Task: estimate the PBEsol+DMFT result for V<sub>2</sub>Ir<sub>3</sub>Sn (#123).
Answer: highest long-lived on-site d-electron moment in the paramagnetic (PM) phase 0.365 μB, largest instantaneous d-shell moment m<sub>inst</sub> 1.878 μB and quasiparticle mass renormalisation 1.278

Task: estimate the PBEsol+DMFT result for Ni<sub>2</sub>PtTe<sub>6</sub> (#148).
Answer: highest long-lived on-site d-electron moment in the paramagnetic (PM) phase 0.086 μB, largest instantaneous d-shell moment m<sub>inst</sub> 1.002 μB and quasiparticle mass renormalisation 1.126

Q: What does PBEsol+DMFT give for TiSe2 (R-3m)?
A: The highest long-lived on-site d-electron moment in the paramagnetic (PM) phase is 0.000 μB, the largest instantaneous d-shell moment m<sub>inst</sub> is 1.466 μB and the quasiparticle mass renormalisation is 1.101.

Task: estimate the PBEsol+DMFT result for BaFe2C2 (I4/mmm).
Answer: highest long-lived on-site d-electron moment in the paramagnetic (PM) phase 0.211 μB, largest instantaneous d-shell moment m<sub>inst</sub> 1.705 μB and quasiparticle mass renormalisation 1.290